Computed values

According to DFT-HSE06, germanium dangling bond with two Ge neighbors and one O neighbor, near the interface between Ge(001) and Al2O3 (0.9 Å into the Ge from interface 1, the upper (001) face of Ge against Al2O3, total charge -1, reaction: Ge-H + H in a bond of the channel → bare Ge + H2) (remark: one path at one site in one model; the reactants have a lower arrangement; not checked against measurements) has an energy of the initial state relative to the neutral dangling bond alone, H2 in the gas and an electron at the conduction edge of Ge of 0.59 eV.